Calculated properties

With r2SCAN+rVV10 with HSE06 band edges, we obtain for the Ge (100)/AgCl (100) interface a valence-band edge of Ge above that of AgCl of 1.01 eV and a conduction-band edge of Ge above that of AgCl of -0.68 eV.

Calculations on R-3 MgTiO3(0001) on I-42d SiO2(101) with r2SCAN+rVV10 with HSE06 band edges yield a valence-band edge of MgTiO3 above that of SiO2 of 1.95 eV and a conduction-band edge of MgTiO3 above that of SiO2 of -0.61 eV.

With r2SCAN+rVV10 with HSE06 band edges, we obtain for the Ge (100)/ZnGeAs2 (100) interface, fit 2 (remark: this method missed its lab check) a valence-band edge of Ge above that of ZnGeAs2 of 0.25 eV and a conduction-band edge of Ge above that of ZnGeAs2 of -0.10 eV.

Calculations on the BeS (110)/SrTiO3 (110) interface with r2SCAN+rVV10 with HSE06 band edges yield a valence-band edge of BeS above that of SrTiO3 of 1.32 eV and a conduction-band edge of BeS above that of SrTiO3 of 2.06 eV.